Calculated properties

amorphous SiO2 with 4.1 OH per nm², reaction (O)2ZrCl2* + H2O → (O)2ZrCl(OH)* + HCl (co-reactant's ligand exchange; following O-H* + ZrCl4 → O-ZrCl3* + HCl and then O-H* + O-ZrCl3* → (O)2ZrCl2* + HCl; the grafted Zr is bonded to two O and one OH of the surface), 1.45 nm² cell; HSE06-D3(BJ)//r²SCAN+rVV10 with a CCSD(T) cluster correction (remark: r2SCAN+rVV10 missed its lab check on barriers; one patch of a glass that a learned potential made); ΔE‡ relative to the adsorbed reactants 1.07 eV; ETS relative to the separated reactants 0.04 eV; reverse activation barrier Ea,r with respect to the adsorbed products 0.05 eV; overall barrier Eb (biggest climb from any state to a downstream state, up to and including desorption) 1.46 eV
H/Ge(001)-(2×1), H-covered everywhere but the reaction site, reaction GeH3SiH3(g) → GeH3* + SiH3* (dissociative adsorption) at the two atoms of one dimer (bare Ge and bare Ge), surface supercell of 2.56 nm²; rev-vdW-DF2//r²SCAN+rVV10 (remark: r2SCAN+rVV10 missed its lab check on barriers); activation energy with respect to the adsorbed reactant 0.54 eV; transition state energy with respect to the isolated reactants 0.04 eV; reverse activation energy 1.80 eV; overall energy barrier (largest rise from any state to a later one) 0.54 eV
H-passivated Si(100)-(2×1), each dimer atom bonded to one H, reaction Si-H* + Sb(OEt)3 → Si-Sb(OEt)2* + EtOH (ligand exchange on a hydrogen-ended surface), surface supercell of 1.18 nm²; ωB97M-V//r²SCAN+rVV10 (remark: not checked against measurements); activation energy with respect to the adsorbed reactant 1.11 eV; transition state energy with respect to the isolated reactants 0.39 eV; Eb,rev referenced to the adsorbed products 0.19 eV
bare (001) surface of monoclinic HfO2, etch step Cl2(g) → Cl (on 1 Hf and 1 O) + Cl (on 2 Hf), with the surface's Hf-O formed, and Hf-O parted (Cl2 breaking its Cl-Cl bond), cell area 1.06 nm²; HSE06-D3(BJ)//r²SCAN+rVV10 (remark: not checked against measurements; a barrierless path may exist; a higher saddle may lie on the way; the saddle covers only a later part of the step; the saddle may be that of another motion; the surface is metastable, as it has a lower form); activation energy referenced to the starting configuration of the path 0.00 eV; TS energy relative to separated reactants -1.55 eV; overall barrier (largest rise from any state to a later one) 0.00 eV
hydroxylated α-Al2O3(0001) with 15.3 bridging OH per nm², reaction O-H* + (O)2GaMe* → (O)3Ga* + CH4 (later ligand exchange; following O-H* + GaMe3 → O-GaMe2* + CH4 and then O-H* + O-GaMe2* → (O)2GaMe* + CH4; the grafted Ga is bonded to two O and one OH of the surface), simulation cell of area 1.37 nm²; RPBE//r²SCAN+rVV10 (remark: r2SCAN+rVV10 missed its lab check on barriers); barrier height ΔE‡ 1.69 eV; reverse activation barrier Ea,r with respect to the adsorbed products 1.38 eV
bare (10-10) surface of β-Si3N4, etch step HF(g) → F (on 1 Si) + H (on 1 N), with the surface's N-Si parted (HF splitting its H-F bond, starting over Si and N), in-plane cell area of 1.32 nm²; HSE06-D3(BJ)//r²SCAN+rVV10 (remark: not checked against measurements); reaction barrier measured from the adsorbed initial state 0.09 eV; barrier height relative to the separated reactants -0.54 eV; reverse activation energy 2.08 eV